compound; space group; method; result
tetragonal In3Te; P4/mmm, tetragonal; r²SCAN+rVV10; "ε2 at 3 eV excluding the intraband (Drude) term 15; ε2 at 5 eV excluding the intraband (Drude) term 3.1"
rhombohedral CuRh8Y3; R3m, rhombohedral; r2SCAN meta-GGA; "Y 4d projected DOS at the Fermi level (states/eV per Y atom) 0.21; Rh 4d projected DOS at the Fermi level (states/eV per Rh atom) 0.80; Cu 3d projected DOS at the Fermi level (states/eV per Cu atom) 0.12"
Cs3Ag2PdBr9; P-3m1; r²SCAN+rVV10; "real relative permittivity (n² − k²) at 633 nm -1.5; optical dielectric constant (imaginary part, 633 nm) 3.1"
Ca2Au15Sb2; R-3m; r2SCAN meta-GGA; "abs. cross section per particle volume (small sphere in water, 400–700 nm) 23 μm²/μm³; abs. cross section per particle volume (small sphere in water, 700–1350 nm) 4.0 μm²/μm³"
FePS; P21/c; r²SCAN shifted to the HSE06 gap; "nb(589 nm) 4.06; refractive index (589 nm, 10° from c) 4.95; n (λ = 589 nm, E nearly ⊥ bc) 5.08"
triclinic RuPdAg2F8; P-1, triclinic; r2SCAN meta-GGA; "K/G 3.65; longitudinal speed of sound 3.05 km/s; transverse sound velocity 1.37 km/s; mean acoustic wave velocity 1.54 km/s; Debye temperature 188 K; κL,min 0.54 W m-1 K-1"
orthorhombic GaPtEu; Pnma, orthorhombic; r2SCAN meta-GGA; "average atomic basin volume of europium from Bader analysis 18.8 Å^3; average atomic basin volume of platinum from Bader analysis 26.9 Å^3; average atomic basin volume of gallium from Bader analysis 16.6 Å^3"
orthorhombic ThAgLiTe3; Cmcm, orthorhombic; r²SCAN+rVV10; "principal component of the electric field gradient at the lithium site 0.064 ×10²¹ V/m²; electric field gradient asymmetry η at the lithium nucleus 0.22; Li NQCC (absolute value) 0.062 MHz; highest nuclear quadrupole resonance frequency of lithium 0.031 MHz; principal component of the electric field gradient at the silver site -0.37 ×10²¹ V/m²; electric field gradient asymmetry η at the silver nucleus 0.73"
tetragonal Zn2Ir4FeTi; P4/mmm, tetragonal; r2SCAN meta-GGA; "CIE L* 80; redness (a*) 1; b* -1; C* value in CIELAB color space 1"
monoclinic Sc4Sb3; C2/m, monoclinic; r2SCAN meta-GGA; first-neighbor distance r(Sc–Sb) 2.84 Å
tetragonal CuNbSi; P4/nmm, tetragonal; r2SCAN meta-GGA; "shear modulus of elasticity 108 GPa; Young's modulus 275 GPa; Poisson coefficient 0.27; ρ_calc 7.33 g cm⁻³; bulk modulus under hydrostatic loading 195 GPa; A^U 0.38"
rhombohedral Al8LaSr3; R3m, rhombohedral; r2SCAN meta-GGA; "real relative permittivity (n² − k²) at 633 nm -6.8; optical dielectric constant (imaginary part, 633 nm) 20"